DFT results

We ran r2SCAN on a Zn atom (bonded to 4 O; 3.25 Å from the defect) at interstitial H (charge -1; as H on metal; nearest metals Zn at 1.6 Å, In at 1.9 Å, Zn at 2.9 Å, In at 3.1 Å and Ga at 3.2 Å) in a-InGaZnO4 model prepared by cooling at 270 K/ps (remark: not checked against measurements; a learned potential made the glass; usually not the lowest form at this charge; without the cell's charged background, about 0.2 eV higher per unit of positive charge; with the core hole its sign may differ) and found that its Zn 1s BE shift (initial state only) vs. mean Zn BE of the defect-free film is 0.22 eV and its initial-state ΔBE(Zn 1s) vs. the same atom without the defect is 0.23 eV.